## Sr2Pd3AgGe4 (space group P-4m2)
r²SCAN results
4d-projected electron count per Pd site in the occupied bands: 9.3
Pd 4d-band center vs. E_F (occupied states): -3.47 eV
4d-projected electron count per Ag site in the occupied bands: 9.7
Ag 4d-band center vs. E_F (occupied states): -5.38 eV
4s-projected electron count per Ge site in the occupied bands: 1.6
Ge 4s-band center vs. E_F (occupied states): -8.58 eV

## Y6Cu2In (space group Immm)
r²SCAN results
4d-projected electron count per Y site in the occupied bands: 2.0
Y 4d-band center vs. E_F (occupied states): -1.34 eV
3d-projected electron count per Cu site in the occupied bands: 9.7
Cu 3d-band center vs. E_F (occupied states): -3.36 eV
5s-projected electron count per In site in the occupied bands: 1.2
In 5s-band center vs. E_F (occupied states): -5.72 eV

## RbCrP2O5S2 (space group C2)
r²SCAN results
4p-projected electron count per Rb site in the occupied bands: 6.0
Rb 4p-band center vs. VBM (occupied states): -9.68 eV
3d-projected electron count per Cr site in the occupied bands: 4.2
Cr 3d-band center vs. VBM (occupied states): -1.74 eV
3p-projected electron count per P site in the occupied bands: 1.2
P 3p-band center vs. VBM (occupied states): -6.04 eV

## Zr6IrGa2 (space group P-62m)
r²SCAN results
4d-projected electron count per Zr site in the occupied bands: 3.0
Zr 4d-band center vs. E_F (occupied states): -1.58 eV
5d-projected electron count per Ir site in the occupied bands: 7.9
Ir 5d-band center vs. E_F (occupied states): -3.48 eV
4s-projected electron count per Ga site in the occupied bands: 1.2
Ga 4s-band center vs. E_F (occupied states): -6.32 eV

## ZnCoPu2O8 (space group Cmmm)
r2SCAN+U results
3d-projected electron count per Zn site in the occupied bands: 9.9
Zn 3d-band center vs. VBM (occupied states): -5.12 eV
3d-projected electron count per Co site in the occupied bands: 7.1
Co 3d-band center vs. VBM (occupied states): -2.88 eV
6d-projected electron count per Pu site in the occupied bands: 1.5
Pu 6d-band center vs. VBM (occupied states): -4.05 eV

## MnPdTeO6 (space group P-31c)
r2SCAN+U results
5p-projected electron count per Te site in the occupied bands: 1.2
Te 5p-band center vs. VBM (occupied states): -6.26 eV
2p-projected electron count per O site in the occupied bands: 5.0
O 2p-band center vs. VBM (occupied states): -3.57 eV

## Na2InAsTe4 (space group P2/m)
r2SCAN+rVV10 results
4p-projected electron count per As site in the occupied bands: 2.9
As 4p-band center vs. VBM (occupied states): -3.68 eV
5s-projected electron count per Te site in the occupied bands: 1.8
Te 5s-band center vs. VBM (occupied states): -10.41 eV
5p-projected electron count per Te site in the occupied bands: 4.5
Te 5p-band center vs. VBM (occupied states): -1.86 eV

## La5Ge6 (space group Cmmm)
r²SCAN results
4p-projected electron count per Ge site in the occupied bands: 2.7
Ge 4p-band center vs. E_F (occupied states): -2.69 eV